[MACE-MPA-0 (machine-learned potential)] KBiSTe (P2_1/m, no. 11): ΔEf = -0.71 eV/atom
[PET-MAD-S 1.6 (machine-learned potential)] Sr4CaCdN2Bi2 (P4/mmm, no. 123), superlattice with a 2 + 2 repeat: ΔEf = -0.95 eV/atom
[N12] Mo2IrCo (I4/mmm, no. 139): ΔEf = -0.15 eV/atom
[DFT-HSE06] AgAlCl3I (P1, no. 1): ΔEf = -1.20 eV/atom
[MACE-MPA-0 (machine-learned potential)] ScTlCu2O4 (P-6m2), 2 + 2 superlattice: ΔEf = -1.60 eV/atom
[TM] Nb2IrPtSi2 (P2_1/c, no. 14), superlattice with a 2 + 2 repeat (remark: doubtful: it includes the strain energy of another functional's geometry): ΔEf = -0.94 eV/atom
[DFT-r2SCAN] RhAl2 (Fm-3m, no. 225): ΔEf = -0.73 eV/atom
[SevenNet-0 (machine-learned potential)] ordered LaCN2Br0.5Cl0.5 (P-1, no. 2), superlattice with a 2 + 2 repeat: ΔEf = -1.29 eV/atom